Calculated properties

β-Si₃N₄(0001) termination carrying 6.0 NH₂ + 6.0 NH per nm², Al atom (in AlCl2; bonded to 2 Cl, and to 3 N of the surface) of the adsorbed product of the step N-H* + AlCl3 → N-AlCl2* + HCl, θ = 0.67 nm⁻² by r2SCAN+rVV10 (remark: the product may have lower forms) -> interatomic distance between bonded Al and Cl atoms 2.20 Å, minimum adsorbate–substrate bond length d(Al–N) 1.85 Å, longest adsorbate–surface Al–N bond 2.18 Å, perpendicular height above the outermost heavy atom of the adsorbate-free substrate 0.2 Å